Calculated properties

Task: estimate the r2SCAN result for Ir7Sn4B3 (P63/m).
Answer: energy of formation -0.30 eV per atom

Task: estimate the r2SCAN result for CoGaSn2Te (P4/mmm).
Answer: band centre from the Fermi level (filled shells, Sn 5s) -6.96 eV, electrons per atom (filled shells, Sn 5p) 2.2, band centre from the Fermi level (filled shells, Sn 5p) -3.48 eV, electrons per atom (filled shells, Te 5s) 1.8, band centre from the Fermi level (filled shells, Te 5s) -10.92 eV and electrons per atom (filled shells, Te 5p) 4.4

Q: What does r2SCAN+rVV10 give for C16H16N4O4 (P-1)?
A: The electron mass (at 2° from a) is 1.3 m_e, the electron mass (at 3° from the normal to the ab plane) is 16 m_e and the electron mass (at 13° from the normal to the ac plane) is 29 m_e.

Task: estimate the r2SCAN result for SrRhGa (Pnma).
Answer: interband ε2 (0.5 eV) 50, interband ε2 (0.75 eV) 41, interband ε2 (1 eV) 28, interband ε2 (1.25 eV) 25, interband ε2 (1.5 eV) 22 and interband ε2 (2 eV) 17

Task: estimate the r2SCAN+rVV10 result for Na2NbBr6 (R-3).
Answer: volume 29.2 Å³ per atom

Q: What does r2SCAN give for Zr6FeAu2 (P-62m)?
A: The absorption of a small sphere in water (400 to 700 nm) is 15 μm²/μm³ and the absorption of a small sphere in water (700 to 1350 nm) is 5.0 μm²/μm³.

Q: What does r2SCAN give for Na3Ca2AmO6 (C2/m)?
A: The energy of formation is -2.55 eV per atom.

Q: What does r2SCAN give for SrCu4Si (Cmmm)?
A: The bulk modulus is 96 GPa.

Task: estimate the r2SCAN+U result for Ni2(OH)3Cl (R-3m).
Answer: field gradient Vzz (O) 10.7 ×10²¹ V/m², field gradient's asymmetry (O) 0.23, quadrupole coupling size (O) 6.64 MHz, highest NQR line (O) 1.97 MHz, field gradient Vzz (H) 4.36 ×10²¹ V/m² and field gradient's asymmetry (H) 0.02

Q: What does r2SCAN give for LiPbPO4 (Pna21)?
A: The hole mass (along a) is 2.8 m_e and the hole mass (along c) is 4.7 m_e.

Task: estimate the r2SCAN result for BaCa2Au3 (Cmmm).
Answer: permittivity at 633 nm (ε1) -4.4 and permittivity at 633 nm (ε2) 4.8

Q: What does r2SCAN give for Ba2Rh2Sn3 (C2/m)?
A: The electrons per atom (filled shells, Ba 5p) is 6.0, the band centre from the Fermi level (filled shells, Ba 5p) is -14.07 eV, the electrons per atom (filled shells, Rh 4d) is 8.6, the band centre from the Fermi level (filled shells, Rh 4d) is -2.15 eV, the electrons per atom (filled shells, Sn 5s) is 1.5 and the band centre from the Fermi level (filled shells, Sn 5s) is -7.54 eV.